Simulation summary

formula & space group & system & method & remark & computed largest energy gap near the Fermi level [eV] & computed gap between the highest occupied and lowest unoccupied levels [eV] \\
\hline
Mg2PbMnO6 & #146 & substitutional Sb impurity at the Pb site (SbPb), 1 in 4 & DFT (PBEsol) & doubtful: the moment doesn't fit the electron count, so bands are partly filled on this k-mesh & 0.730 & 0.000 \\